formula & space group & system & functional & remark & VBM depth below vacuum [eV] & expt. \\
\hline
MgHg4Te5 & I-4m2 & (100) surface, 4.6 Å film & DFT-PBEsol & - & 5.16 & - \\
CdBiO2Cl & - & neutral V_Cd center in a sheet, 20 atoms per supercell & PBEsol+D3 & - & 6.73 & - \\
CuPt-ordered InGaSb2(11-20) & R3m & thickness t = 4.5 Å & hybrid DFT (HSE06) & - & 5.24 & - \\
rhombohedral aluminum hydride(11-20) & R-3c & thickness t = 6.7 Å & PBE+D3 & - & 6.50 & - \\
trigonal Al2NP(11-20) & P3m1 & thickness t = 6.9 Å & DFT-PBE & - & 5.29 & - \\
CuI & P3m1 & sheet, 1 layer & DFT (LDA) & - & 4.99 & CuI (F-43m): ionisation energy = 6 eV (photoemission threshold) \\
monoclinic W3MoS6Se2 & Cm & isolated sheet, 1 layer thick & PBE+D3(BJ) & doubtful & 5.75 & - \\
monoclinic ScGaO3(100) & C2/m & thickness t = 6.3 Å & DFT-PBE & - & 6.63 & - \\
stishovite (silica) & P4_2/mnm & (001) surface, thickness t = 5.4 Å & DFT-PBEsol & - & 7.98 & SiO2 (amorphous): ionisation energy = 9.4 eV \\
B3 magnesium selenide(110) & - & thickness t = 8.4 Å & PBE+D3(BJ)+SOC & - & 6.22 & - \\
tetragonal CsKF2(110) & P4/mmm & thickness t = 11.4 Å & HSE06@PBE & - & 6.89 & - \\
HfSn2S4Se2 & Cm & sheet, 1 layer & optB88-vdW & doubtful & 6.65 & - \\
tetragonal Si4C(100) & I-4m2 & thickness t = 3.5 Å & DFT (r2SCAN) & - & 4.59 & - \\
6H-CdI2 & P-3m1 & sheet, 1 layer & DFT-PBEsol & - & 6.30 & - \\
orthorhombic magnesium silicon nitride(100) & - & thickness t = 13.3 Å & DFT-PBE & - & 4.78 & - \\
HfO2 & Pca21 & (100) surface, 5.3 Å film & PW91 & - & 7.17 & - \\
monoclinic Al6P4SbAs(010) & Cm & thickness t = 11.9 Å & DFT-PBEsol & - & 5.09 & - \\
LiGaO2 & P41212 & (001) surface, 9.6 Å film & DFT-PBEsol & - & 6.38 & - \\
monoclinic LiCuO2(100) & C2/m & thickness t = 7.5 Å & DFT-PBEsol & - & 5.98 & - \\
InAlAsSb & R3m & (11-20) surface, 8.6 Å film & PBE+D3(BJ) & - & 4.90 & - \\
GaAlN2 & Pmc21 & (010) surface, 16.5 Å film & HSE06@PBE & - & 6.65 & - \\
trigonal InGa2As2Sb(11-20) & P3m1 & thickness t = 4.3 Å & DFT (LDA) & - & 5.33 & - \\
monoclinic SiGe(010) & C2/c & d_slab = 11.8 Å, hydrogen termination & DFT-PBEsol & - & 4.44 & - \\
wurtzite gallium arsenide(10-10) & - & thickness t = 13.8 Å & DFT-PBE & - & 4.85 & GaAs (F-43m): ionisation energy = 5.4 eV \\